Computed values

When TcScB2 in Pnma is calculated with GGA-PBEsol, the average linear CTE at 300 K from full quasi-harmonic PBEsol calculations is 6.0 10⁻⁶/K and the PBEsol thermal expansion mode cancellation ratio −α_neg/α_pos at 300 K is 0.0 %.
When GaNbTi2B4 in P3m1 is calculated with phonons alone in PBEsol, at 300 K, the electron λ_mfp(300 K) is 12.5 nm.
We ran r²SCAN on Th3P4-type Pa3As4 and found that its net spin moment is 0.41 μ_B/atom.
We ran r2SCAN+rVV10 on ordered In0.5Al0.5S in I4/mcm and found that its cell volume per atom is 22.3 A^3/atom.
We ran GGA-PBEsol on ruthenium arsenide (RuAs) in Pnma and found that its formation energy per atom is -0.28 eV atom⁻¹.
When W4Mg3Cs2O16 in I-42d is calculated with r²SCAN, the formation energy per atom is -2.51 eV atom⁻¹.
When lithium peroxide (Li2O2) in Pnnm is calculated with r²SCAN, the static dielectric constant ε_0 is 6.8.
When Pt4CaSi4 in I422 is calculated with r²SCAN, the volumetric mass density is 9.68 g/cc, the energy relative to the most stable decomposition products is 18 meV/atom, the atomisation energy per atom is 5.68 eV atom⁻¹ and the electronic density of states at the Fermi level N(E_F) is 0.16 per eV per atom.
We ran at 0 K, r2SCAN on Sn2SrSe4 in Ama2 and found that its largest clamped electro-optic coefficient is 24.81 pm/V, its highest clamped EO figure of merit n³r is 424.1 pm/V and its maximum clamped n³r/ε (ε along the applied field) is 24.78 pm/V.
We ran r2SCAN, of the electrons alone, at long wavelengths on Pb2Na2Te3 in R-3m and found that its refractive index is 3.246 and its birefringence Δn is 0.646.
When YLa3I2O12Cl2 in P2 is calculated with r²SCAN, the net spin moment is 0.00 μ_B/atom.
We ran r²SCAN on scandium monosulfide (ScS) in P63/mmc and found that its formation energy per atom is -2.06 eV atom⁻¹. Measurements on ScS (NaCl type, Fm-3m) find a formation enthalpy of -413 kJ/mol (298 K).